First-principles data

[HSE06] IrCu2Al (I4/mmm): density of states N(E) averaged over approximately EF ± 0.2 eV = 0.363 states/eV per atom, Fermi velocity averaged over the Fermi surface = 7.289 10⁵ m/s